Task: estimate the r2SCAN+rVV10 result for AlEt3 adsorbed on dried amorphous SiO2, with strained, exposed Si and 1.4 free OH per nm² (coverage 0.69 per nm², intact) (remark: one small patch, and a learned potential made the glass; the surface is metastable, as it has a lower form; at best metastable, as a reacted form is lower in r2SCAN+rVV10).
Answer: shortest bond from adsorbate Al to surface O 2.05 Å and largest change in Al-C bond length on adsorption 0.022 Å